Simulation summary

compound	symmetry	functional	shear modulus [GPa]	Young's modulus [GPa]
Ag3BiTe4	I-42m	r2SCAN+rVV10	8	23